First-principles data

ordered NiGe₀.₅Si₀.₅ (space group No. 31) was studied in DFT (PBEsol), where its DOS within ~0.2 eV of E_F equals 0.311 states/eV per atom.